Calculated properties

1. MgCd$_2$ZnS$_4$ in No. 82: r2SCAN+rVV10 ρ 4.03 g/cm³, formation energy with respect to competing phases 21 meV/atom, cohesion energy 3.35 eV/atom
2. W$_2$SeS$_3$ (001) surface in No. 64: r2SCAN meta-GGA E$_{vac}$ − E$_{VBM}$ 5.48 eV
3. Pt$_7$Al in No. 225: r2SCAN meta-GGA bulk modulus K 258 GPa
4. Mn3O(SeO3)3 in C2/m: r2SCAN meta-GGA theoretical energy gap 0.00 eV
5. Ga$_{13}$Sb$_{12}$Se$_{13}$ in No. 143: HSE06 hybrid DFT theoretical minimum direct band gap 1.07 eV, theoretical band gap with SOC 0.76 eV
6. CaY$_2$O$_4$ in No. 227: derived from the study of a defect (r2SCAN, against HSE06's band edges), and from the study of self-trapping (r2SCAN, with the carrier's self-interaction removed) energy cost of replacing a hole with a proton -1.27 eV
7. Na$_2$Zn$_{11}$S$_{12}$ in No. 115, gap: HSE06, wavelength: 589, thickness: 500: r2SCAN+rVV10 with independent particles and HSE06's gap, at long wavelengths n(0) (IPA) 2.26, IPA birefringence Δn(0) in the static limit 0.001
8. ScWCN in No. 186: r2SCAN meta-GGA G 212 GPa, Young's modulus E 514 GPa
9. CdBeSiTe$_4$ (110) surface in No. 82: r2SCAN+rVV10 specific surface energy 0.52 J/m^2
10. YBiSc2(BO3)4 in R-3: r2SCAN meta-GGA electron polaron level depth (E$_{CBM}$ − ε$_{pol}$) 2.45 eV, E$_{ST}$ (electron) 0.91 eV, self-trapping energy E$_{ST}$ of an electron polaron on a metal or metalloid atom 0.91 eV
11. Sc$_4$TiN$_5$ in No. 139: r2SCAN meta-GGA ρ 4.52 g/cm³, formation energy with respect to competing phases 15 meV/atom, cohesion energy 6.60 eV/atom, total DOS at the Fermi energy 0.15 per eV per atom
12. LaGa$_6$ in No. 139: r2SCAN meta-GGA ρ 6.67 g/cm³, formation energy with respect to competing phases 112 meV/atom, cohesion energy 3.30 eV/atom, total DOS at the Fermi energy 0.39 per eV per atom